Computed values

Compound & System & Method & Largest spin moment on one atom [μB] \\
\hline
CeTeCl & (001) film, about 8 Å thick, with O for the outermost Te & HSE12s & 0.994 \\